Calculated properties

r2SCAN gives La3Au2Si4 (space group C2/m) a volume per atom of 22.9 Å³ per atom.
mTASK gives Hf2Zr2S7Se (space group P3m1, #156) a strong-absorption edge at α = 10 × 10⁴ cm⁻¹ of 2.480 eV, a reflectance at 589 nm of 26.54 %, a real part of the complex refractive index at 589 nm of 3.123, an imaginary refractive index (589 nm) of 0.082, a real part of the complex refractive index at 193 nm of 2.618 and an imaginary refractive index (193 nm) of 1.429.